Computed values

MgRh3B (Pm-3m) by r²SCAN -> electrons per atom (filled shells, Rh 4d) 8.3, band centre from the Fermi level (filled shells, Rh 4d) -2.50 eV, electrons per atom (filled shells, B 2p) 2.5, band centre from the Fermi level (filled shells, B 2p) -4.41 eV
Sc$_8$RhPt$_2$ (C2/m) by r²SCAN -> states at Fermi level with spin-orbit coupling 0.80 per eV per atom, cohesive energy with spin-orbit coupling 5.10 eV/atom
francium chloride (FrCl) (Fm$\bar{3}$m) by HSE06 -> computed least direct gap 5.75 eV, computed band gap with spin-orbit coupling 5.35 eV, computed least direct gap with spin-orbit coupling 5.61 eV
La$_6$CS$_5$ (C2/m) by r²SCAN -> energy of formation -2.1 eV/atom